{"formula": "CaAlB3O7", "sg": "Cmme", "xc": "DFT (r2SCAN)", "ε_s": 11.1}
{"formula": "GaCd2LiTe4", "sg": "I-4", "xc": "r²SCAN+rVV10", "volume per atom [Å³ per atom]": 31.8}
{"formula": "SmNa3Cl6", "sg": "R3", "case": "neutral Sm vacancy", "xc": "r²SCAN+rVV10", "remark": "4f moments left out", "M_tot(with vacancy) − M_tot(pristine) [μ_B]": 1}
{"formula": "AuPd4B", "sg": "C2/m", "case": "(11-1) surface", "xc": "DFT (r2SCAN)", "E_vac − E_F [eV]": 4.97}
{"formula": "GdNa3Br6", "sg": "P2_1/c", "case": "(010) surface", "xc": "r²SCAN+rVV10", "E_surf [J/m^2]": 0.27}
{"formula": "ordered InAs0.75P0.25", "sg": "P-43m", "case": "(100) surface", "xc": "DFT (r2SCAN)", "remark": "on (100), next to In", "DFT-r2SCAN reaction barrier for H2 dissociation starting from the free molecule and clean surface [eV]": 0.957, "TS energy for H2 bond scission calculated with the r2SCAN meta-GGA [eV]": 0.96}
{"formula": "Pt3Dy2Si5", "sg": "Ibam", "xc": "DFT (r2SCAN)", "calculated density [g/cc]": 10.33, "energy relative to competing phases [meV per atom]": -18, "DOS at the Fermi level [per eV per atom]": 0.23}
{"formula": "ZrSnTe", "sg": "P4/nmm", "xc": "r²SCAN+rVV10", "formation energy from the elements [eV per atom]": -0.82}
{"formula": "dicesium disulfide", "sg": "Immm", "xc": "hybrid DFT (HSE06)", "calculated minimum direct energy gap [eV]": 2.95, "calculated SOC-corrected band gap [eV]": 2.70}
{"formula": "KNa2FeO3", "sg": "Pnma", "xc": "r²SCAN+U", "largest local moment [μ_B]": 3.65, "spontaneous magnetization [T]": 0.00, "energy gain of the FM state over the most stable alternative spin configuration [meV per magnetic atom]": -164}
{"formula": "In2SnSe4", "sg": "C2/m", "xc": "HSE06 with spin-orbit coupling", "minimum direct gap minus fundamental gap from HSE06 with spin-orbit coupling [eV]": 0.69, "SOC-induced band gap narrowing (HSE06) [eV]": 0.02}
{"formula": "Mg2FeAlTi2P6O24", "sg": "R3", "xc": "r²SCAN+U", "B_0 [GPa]": 141}